Computed values

Ge5Si9 (R3m), -0.75% uniaxial strain along [0001] | PBE | lattice constant a: 3.936 Å | unit-cell edge length c: 66.90 Å | crystal density: 3.418 g/cm³ | mean distance to the closest neighbouring atom: 2.389 Å | shortest Si–X distance (X in the first shell): 2.355 Å | longest Si bond length in the first coordination shell: 2.417 Å